La2Pd4Ga3Al (space group C222), Cu substituting for Pd (site 1 of 3), 1 in 12 | DFT-PBEsol | electronic DOS in a window of about ±0.4 eV centered on the Fermi energy: 0.674 states/eV per atom
hexagonal Sc2ZrO (space group P63/mmc, No. 194) | HISS | electronic DOS in a window of about ±0.2 eV centered on the Fermi energy: 0.657 states/eV per atom
tetragonal NbPd2Al (space group P4/mmm, No. 123), neutral Nb antisite on the Pd site (Nb_Pd), cell size N_atoms = 32 | mBEEF | electronic DOS in a window of about ±0.4 eV centered on the Fermi energy: 0.592 states/eV per atom
Sb5Se5S2 (space group C2/m), (100) surface, 13.1 Å film | BEEF-vdW | electronic DOS in a window of about ±0.2 eV centered on the Fermi energy: 0.208 states/eV per atom
trigonal Mg3RhPt2 (space group P-3m1, No. 164), (10-10) face, 3.8 Å thick layer | optB88-vdW (remark: doubtful: it includes the strain energy of another functional's geometry) | γ_surf: 1.7 J/m^2
trigonal EuZn2Sb2 (space group P-3m1, No. 164), substitutional Ga on the Zn site (Ga_Zn), -2% biaxial strain in the (0001) plane (indexed on the ordered cell), 1 in 12 | HISS | electronic DOS in a window of about ±0.4 eV centered on the Fermi energy: 0.124 states/eV per atom | near-EF spin polarization: 23.73 % | total spin moment ms of the cell: 42.35 μB | maximum site-projected spin moment: 6.944 μB
LaPdAl11 (space group P-1), neutral Al vacancy (next to 10 Al), 26-atom cell | DFT-PBEsol | electronic DOS in a window of about ±0.4 eV centered on the Fermi energy: 0.435 states/eV per atom
tetragonal Sn4PSe3 (space group I4/mmm, No. 139), (100) face, 14.5 Å thick layer | DFT-PBEsol | work function Φ: 4.4 eV
Heusler TiPd2Al (space group Fm-3m), Sc substituting for Ti, 1 in 8 | BEEF-vdW | electronic DOS in a window of about ±0.4 eV centered on the Fermi energy: 0.752 states/eV per atom
HfPt2S3Se3, substitutional N on the S site (N_S) (site 2 of 3) in a sheet, on 1 of 9 sublattice sites | DFT (LDA) | theoretical energy gap between occupied and unoccupied states: 0.000 eV
Cu5CoPt2Ni6 (space group Cm) | PET-OMat-S (machine-learned potential) | formation energy: 0.0 eV per atom
triclinic Sc5SbTe5 (space group P-1, No. 2), neutral Te vacancy defect (Vac_Te) (site 2 of 3), cell size N_atoms = 33 | DFT-HSE06 | electronic DOS in a window of about ±0.4 eV centered on the Fermi energy: 0.361 states/eV per atom
YGeBi (space group Cmcm) | r2SCAN+D3(BJ) (remark: doubtful) | electronic DOS in a window of about ±0.4 eV centered on the Fermi energy: 0.326 states/eV per atom
rhombohedral Hg2NiTeO6 (space group R-3, No. 148), substitutional Al on the Hg site (Al_Hg), on 1 of 8 sublattice sites | N12-SX (remark: not the ground state; doubtful: the moment doesn't fit the electron count, so bands are partly filled on this k-mesh) | theoretical largest spacing between adjacent energy levels near the Fermi level: 1.584 eV | theoretical energy gap between occupied and unoccupied states: 0.000 eV | total spin moment ms of the cell: 7.25 μB | maximum site-projected spin moment: 1.714 μB
monoclinic LaY5Bi6 (space group C2/m, No. 12), (010) face, 13.4 Å thick layer | optB88-vdW (remark: doubtful: it includes the strain energy of another functional's geometry) | γ_surf: 1.1 J/m^2
monoclinic Sr3Cr2O8 (space group C2, No. 5), (100) face, 4.3 Å thick layer | DFT-HSE06 | net magnetization: 0.2 μB/atom